Crystal & Space group & System & Method & Remark & Density of states N(E) averaged over approximately E_F ± 0.4 eV [states/eV per atom] \\
\hline
tetragonal Pt₆PdSn & No. 123 & - & SG4 & - & 0.992 \\
AlB2-type NbB₂ & - & substitutional aluminum impurity at the boron site (Al_B), 6.25% Al doping & HSE06 & - & 0.268 \\
BaRh6Si4 & P-6m2 & Pb substituting for Si (9-fold site), 1 in 12 & optB88-vdW & - & 0.414 \\
monoclinic Ti₂Nb₄Mo₈AlAg & No. 12 & - & MS-B86bl & doubtful: the average over energy may be far from the value at the Fermi level itself, and can even change the other way & 0.970 \\